LDA gives CsICl6(11-20) (space group R-3m, #166) (10.0 Å thick layer) an electron affinity of 5.7 eV.
r²SCAN predicts that a (010) film of Rb2AgNbS4 (about 14 Å thick, with O for the outermost S) has an electron affinity of 2.1 eV.
rVV10 predicts that LaYO2Te(100) (space group I4mm, #107) (8.0 Å thick layer) has an electron affinity of 1.8 eV.
LDA gives LiO(001) (space group Pnma, #62) (12.3 Å thick layer) an electron affinity of 2.7 eV.
GGA-PBEsol gives stannite-type Cu2HgGeTe4(100) (12.3 Å thick layer) an electron affinity of 4.6 eV.
r²SCAN+rVV10 gives a two-dimensional crystal of alpha-TiCl3 (space group R-3, #148) (2 monolayers) an electron affinity of 5.1 eV.
HISS predicts that a neutral S vacancy (site 5 of 5) in a sheet of WMo2S5Te (27-atom cell) (remark: doubtful) has an electron affinity of 4.0 eV.
sX-LDA gives a two-dimensional crystal of Sn2PtS6 (space group R-3, #148) (2 monolayers) an electron affinity of 4.9 eV.
r²SCAN gives AgCuS(100) (space group Pnma, #62) (11.9 Å thick layer) an electron affinity of 3.0 eV.
HSEsol+SOC gives a two-dimensional crystal of InGa2Te3 (space group Cm, #8) (2 monolayers) an electron affinity of 3.6 eV.
r²SCAN predicts that a neutral sulfur vacancy (V_S) (site 5 of 6) in a sheet of Sb3AsS6 (40 atoms/cell) (remark: doubtful) has an electron affinity of 4.4 eV.
HISS predicts that VMoF6(10-10) (space group R-3, #148) (7.4 Å thick layer) has an electron affinity of 5.8 eV.
HSE06 gives Al2BAs3(010) (space group Imm2, #44) (11.4 Å thick layer) an electron affinity of 3.8 eV.
HSE06 gives SnGe3(010) (space group Imm2, #44) (d_slab = 13.7 Å, hydrogen termination) (remark: doubtful) an electron affinity of 4.2 eV.
r²SCAN gives PdPtAs4(001) (space group P21/c, #14) (6.0 Å thick layer) an electron affinity of 4.8 eV.
r²SCAN predicts that Ga2BN3(100) (space group Imm2, #44) (5.9 Å thick layer) has an electron affinity of 3.3 eV.